First-principles data

1. In₃TlS₅ [C2/m], electrons: r²SCAN with spin–orbit coupling peak τ-scaled power factor σS²/τ at 300 K 8.7 ×10¹⁰ W/(m K² s), peak τ-scaled power factor σS²/τ at 600 K 19 ×10¹⁰ W/(m K² s), peak τ-scaled power factor σS²/τ at 900 K 26 ×10¹⁰ W/(m K² s)
2. byströmite (MgSb₂O₆), holes: HSE06 with spin–orbit coupling peak τ-scaled power factor σS²/τ at 300 K 4.8 ×10¹⁰ W/(m K² s), peak τ-scaled power factor σS²/τ at 600 K 12 ×10¹⁰ W/(m K² s), peak τ-scaled power factor σS²/τ at 900 K 21 ×10¹⁰ W/(m K² s)